DFT results

Task: estimate the r²SCAN+rVV10 result for a free-standing (001) film of 6 cation layers cut from monoclinic (P21/c) HfO2 (with 2 H2O taken up on each face per 26 Å² cell) (remark: not checked against measurements).
Answer: average M–OH bond length for surface OH coordinated to 2 cations 2.17 Å, average Bader charge of surface OH bonded to 2 cations -0.70 e, mean H2O–cation bond distance for surface H2O with 1 cation neighbour 2.33 Å and mean Bader charge of surface μ_1-H2O 0.02 e